First-principles data

When Sr₂CeO₄(100) surface (space group Pbam, No. 55) (15.2 Å thick) is calculated with hybrid DFT (HSE06), the ionization energy is 5.8 eV.